{"formula": "clean Mo(110)", "case": "surface Mo atom (bonded to 10 Mo, and to C of the adsorbate; level with the adsorbate-free surface's top heavy atom) beside the adsorbed product of the step Me* → CH2* + H* (earlier: Me is adsorbed alone), coverage 0.89 × 10¹⁴ cm⁻²", "xc": "RPBE ΔSCF on r2SCAN+rVV10 geometries", "remark": "the product may have lower forms", "Mo 3d5/2 core-level binding energy relative to EF (calibrated against one experimental peak) [eV]": 227.79, "XPS chemical shift of Mo 3d5/2 from the substrate component [eV]": -0.10}